Simulation summary

crystal, symmetry, case, theory, remark, result
monoclinic ZrO2, P21/c, "tantalum–aluminum complex (TaZr–AlZr), charge +1, spin 1/2, about C1 symmetry, nucleus: O with 1 Al at 1.85 Å and 2 Zr at 2.05 to 2.17 Å, 2.67 Å from the atom with the most spin", HSE, "a lower, rearranged state exists", ¹⁷O principal hyperfine coupling constant (smallest in magnitude) -0.70 MHz; oxygen-17 hyperfine interaction tensor eigenvalue with the middle absolute value -0.77 MHz; largest-magnitude principal value of the ¹⁷O hyperfine tensor -19.6 MHz; core spin-polarisation contribution to A_iso(¹⁷O) 5.05 MHz
(110) surface of germanium with every outermost atom terminated by a single hydrogen atom, -, "etch step (*Ge)(*GeH)2Ge(CH3) + HF(g) → (*Ge)(*GeH)GeF(CH3) + *GeH2 (HF breaking the Ge-Ge chain bond), in-plane cell area of 1.36 nm²", transition-state theory on RPBE//r2SCAN+rVV10, r2SCAN+rVV10 missed its lab check on barriers, "log₁₀[r(1 Torr, 25 °C)/s⁻¹] for reaction from the gas phase (r per free site) -34.9; log₁₀[r(1 Torr, 250 °C)/s⁻¹] for reaction from the gas phase (r per free site) -18.6; log₁₀[r(1 Torr, 600 °C)/s⁻¹] for reaction from the gas phase (r per free site) -9.8"